Simulation summary

According to revPBE, SnIn3Au2 in R-3m (R-3m configuration, 25% heteroatomic pairs) has a D(E) averaged from about 0.4 eV below to about 0.4 eV above E_F of 0.352 states/eV per atom.
According to DFT (PBEsol), W3Ti4MoSi8 in Pm (+1.6% biaxial strain in the (010) plane) has a D(E) averaged from about 0.4 eV below to about 0.4 eV above E_F of 0.647 states/eV per atom, an E_strain of 6.758 meV atom⁻¹ and an avg. in-plane stress (+ = tension) of 4.320 GPa.
According to AM05, Hf2ZrTaO8 in Pmm2 (remark: doubtful) has a D(E) averaged from about 0.4 eV below to about 0.4 eV above E_F of 0.287 states/eV per atom.
According to MS2, CrW2O9 in P4/mmm has a D(E) averaged from about 0.4 eV below to about 0.4 eV above E_F of 0.410 states/eV per atom and a maximum site-projected spin moment of 1.437 Bohr magnetons.
According to vdW-DF2, Sc8P3I3 in C2/m (-1.5% [001] uniaxial strain, lateral dimensions fixed) has a D(E) averaged from about 0.4 eV below to about 0.4 eV above E_F of 0.828 states/eV per atom.
According to DFT (PBE), NbZr2SiO8 in Cmmm (remark: doubtful) has a D(E) averaged from about 0.4 eV below to about 0.4 eV above E_F of 0.214 states/eV per atom.
According to optB88-vdW, Mo3TaS5Te3 in Pm has a D(E) averaged from about 0.4 eV below to about 0.4 eV above E_F of 0.315 states/eV per atom.
At the revTPSS level, PtMn in P4/mmm (remark: doubtful: the run may have ended in a false, metastable or unconverged electronic or spin state) shows a D(E) averaged from about 0.4 eV below to about 0.4 eV above E_F of 0.504 states/eV per atom and a maximum site-projected spin moment of 3.541 Bohr magnetons. Experiment gives it an ordered moment of 4.3 μB (tetragonal, for Mn, 290 K).
At the DFT (PBEsol) level, SnMn3P in R-3m shows a D(E) averaged from about 0.4 eV below to about 0.4 eV above E_F of 0.580 states/eV per atom and a maximum site-projected spin moment of 3.039 Bohr magnetons.
According to DFT-LDA, Ta7WC6Si2 in Cm (+1.6% uniaxial strain along [001]) has a D(E) averaged from about 0.4 eV below to about 0.4 eV above E_F of 0.396 states/eV per atom.
According to DFT (PBEsol), HfTi2VS8 in P2/m (remark: doubtful: the average over energy may be far from the value at the Fermi level itself, and can even change the other way) has a D(E) averaged from about 0.4 eV below to about 0.4 eV above E_F of 0.340 states/eV per atom.
According to vdW-DF-C09, V3NbTa2N6 in P-6 (ε_biax = +3% in the (0001) plane) (remark: doubtful: the average over energy may be far from the value at the Fermi level itself, and can even change the other way) has a D(E) averaged from about 0.4 eV below to about 0.4 eV above E_F of 0.242 states/eV per atom.
At the DFT (PBE) level, Ti3B2Si in P63/mmc shows a D(E) averaged from about 0.4 eV below to about 0.4 eV above E_F of 0.583 states/eV per atom.
According to DFT (PBEsol), ThC12 in Fm-3m (in the ThB12 lattice) has a D(E) averaged from about 0.4 eV below to about 0.4 eV above E_F of 0.324 states/eV per atom.
According to rev-vdW-DF2, ordered Si3.5Ge0.5C3 in R3m (1.5 GPa) has a D(E) averaged from about 0.4 eV below to about 0.4 eV above E_F of 0.125 states/eV per atom.
According to DFT (PBE), La3TiAl2O9 in P4/mmm has a D(E) averaged from about 0.4 eV below to about 0.4 eV above E_F of 0.162 states/eV per atom and a spin polarization around the Fermi energy of 32.44 %.
At the DFT (PBE) level, NbTa5C6 in P-6 shows a D(E) averaged from about 0.4 eV below to about 0.4 eV above E_F of 0.509 states/eV per atom.
According to revPBE, Ni3CoSi8 in Pmmm (ε_biax = +2% in the (001) plane) has a D(E) averaged from about 0.4 eV below to about 0.4 eV above E_F of 0.228 states/eV per atom.
At the r2SCAN+D3(BJ) level, Ta2W2Se7Te in P1 (+2.4% uniaxial strain along [001]) (remark: doubtful) shows a D(E) averaged from about 0.4 eV below to about 0.4 eV above E_F of 0.452 states/eV per atom.
At the DFT-LDA level, α-AgF2 in Pbca (+2% biaxial strain in the (001) plane) shows a D(E) averaged from about 0.4 eV below to about 0.4 eV above E_F of 0.515 states/eV per atom.
According to DFT (PBEsol), ordered PbSi0.5Ge1.5 in P3m1 has a D(E) averaged from about 0.4 eV below to about 0.4 eV above E_F of 0.192 states/eV per atom.
According to DFT (PBE), AlW2Ti2C3 in P3m1 (+2% [0001] uniaxial strain, lateral dimensions fixed) has a D(E) averaged from about 0.4 eV below to about 0.4 eV above E_F of 0.306 states/eV per atom, an E_strain of 4.972 meV atom⁻¹ and a longitudinal stress in uniaxial tension (+) or compression (−) of 6.671 GPa.
According to r2SCAN meta-GGA, Zn9Co2K in P6/mmm (3 GPa) (remark: doubtful: the cell's symmetry or starting geometry may have kept it from a lower structure) has a D(E) averaged from about 0.4 eV below to about 0.4 eV above E_F of 0.513 states/eV per atom.
According to DFT (PBE), V2RuCoGe2 in Pmn21 has a D(E) averaged from about 0.4 eV below to about 0.4 eV above E_F of 1.050 states/eV per atom.
According to PW91, orthorhombic PtSi has a D(E) averaged from about 0.4 eV below to about 0.4 eV above E_F of 0.255 states/eV per atom.
At the r2SCAN meta-GGA level, ordered MoSi0.5Ge1.5 in Pm ((001) plane strained biaxially by +3%, remaining dimensions unchanged) shows a D(E) averaged from about 0.4 eV below to about 0.4 eV above E_F of 0.122 states/eV per atom, an E_strain of 32.27 meV atom⁻¹ and an avg. in-plane stress (+ = tension) of 10.69 GPa.
According to DFT (PBE), HfMo3S8 in P-6m2 has a D(E) averaged from about 0.4 eV below to about 0.4 eV above E_F of 0.097 states/eV per atom.
At the optB88-vdW level, SnSi2CGe2 in P3m1 (-3% uniaxial strain along [0001]) (remark: doubtful) shows a D(E) averaged from about 0.4 eV below to about 0.4 eV above E_F of 0.104 states/eV per atom.
According to DFT-LDA, NbTa2C3 in Pmc21 (in the Ta2NbN3 lattice) has a D(E) averaged from about 0.4 eV below to about 0.4 eV above E_F of 0.483 states/eV per atom.
According to PBE+D3(BJ), InAl5N5Sb in P3m1 (-1% biaxial strain in the (0001) plane) has a D(E) averaged from about 0.4 eV below to about 0.4 eV above E_F of 0.135 states/eV per atom.
According to DFT (PBEsol), Zn3Cd3S5Se in Pmm2 (8 GPa) (remark: doubtful) has a D(E) averaged from about 0.4 eV below to about 0.4 eV above E_F of 0.113 states/eV per atom.
According to RPBE, WTa3C4 in C2/m (C2/m configuration, 46% heteroatomic pairs) has a D(E) averaged from about 0.4 eV below to about 0.4 eV above E_F of 0.273 states/eV per atom.